First-principles data

orthorhombic VMo₂TaS₈ in Pmm2, Bi dopant on a Mo site (Bi(Mo)) (site 2 of 2), 1 of 4 replaced
functional: HSE06+D3(BJ)
remark: doubtful: the cells may be in different spin or electronic states, so their differences needn't come from the stated change
density of states within about 0.4 eV of the Fermi energy: 0.216 states/eV per atom

Ir3Se2Te4 in C2/m
functional: HSE06 hybrid DFT
density of states within about 0.4 eV of the Fermi energy: 0.143 states/eV per atom

tetragonal Ti₈NiIrCo₂ in I4/mmm
functional: SOGGA
density of states within about 0.4 eV of the Fermi energy: 0.888 states/eV per atom
degree of spin polarisation around E_F: 0.01 %
maximum local spin moment: 0.350 μB

Sr2Pd3InGe4 in C222, Si substituting for Ge (site 2 of 3), 1 in 12
functional: r2SCAN+SOC
density of states within about 0.4 eV of the Fermi energy: 0.398 states/eV per atom

IrCoNi4Al6 in Fmm2, Zn substituting for Al (next to 6 Al, 2 Co, 2 Ir and 4 Ni), 1 in 12
functional: DFT (PBEsol)
remark: doubtful: it relaxed to a cell whose proportions differ from the given one's by over 8%
density of states within about 0.4 eV of the Fermi energy: 0.483 states/eV per atom

tetragonal Sc₃BC₃ in P4/mmm
functional: r2SCAN meta-GGA
density of states within about 0.4 eV of the Fermi energy: 0.231 states/eV per atom

tetragonal CrPt₆Ga in P4/mmm, Sn dopant on a Ga site (Sn(Ga)), 1 of 4 replaced
functional: r2SCAN meta-GGA
density of states within about 0.4 eV of the Fermi energy: 0.888 states/eV per atom
degree of spin polarisation around E_F: 39.74 %
total spin magnetic moment of the cell: 12.26 μB
maximum local spin moment: 3.249 μB

Ta5WTiC7 in R3m
functional: HSE06 hybrid DFT
density of states within about 0.4 eV of the Fermi energy: 0.274 states/eV per atom

WTiMo2Te8 in P-6m2
functional: r2SCAN+rVV10
density of states within about 0.4 eV of the Fermi energy: 0.234 states/eV per atom

rhombohedral Ca₃LaAl₈ in R3m
functional: DFT (PBEsol)
density of states within about 0.4 eV of the Fermi energy: 0.529 states/eV per atom

monoclinic FeIr₂Ni₈ in C2/m
functional: HISS
density of states within about 0.4 eV of the Fermi energy: 0.292 states/eV per atom
degree of spin polarisation around E_F: -23.41 %
maximum local spin moment: 3.450 μB

tetragonal TaPd in P4/nmm, W dopant on a Pd site (W(Pd)), 6.25% W-doped
functional: DFT (PBEsol)
density of states within about 0.4 eV of the Fermi energy: 0.608 states/eV per atom

orthorhombic Cr₃CoB₂ in Fmm2
functional: r2SCAN meta-GGA
density of states within about 0.4 eV of the Fermi energy: 0.597 states/eV per atom

monoclinic IrInO₄ in P2/c, neutral In-on-Ir antisite (In(Ir)), 24-atom host supercell
functional: MS2
density of states within about 0.4 eV of the Fermi energy: 0.566 states/eV per atom

Sc10Ge3As3 in P-62m
functional: MS2
density of states within about 0.4 eV of the Fermi energy: 0.681 states/eV per atom

YScPt2 in Fm-3m, Mn substituting for Sc, 1 in 8
functional: DFT (PBEsol)
density of states within about 0.4 eV of the Fermi energy: 0.587 states/eV per atom
degree of spin polarisation around E_F: -5.84 %
total spin magnetic moment of the cell: 4.673 μB
maximum local spin moment: 4.260 μB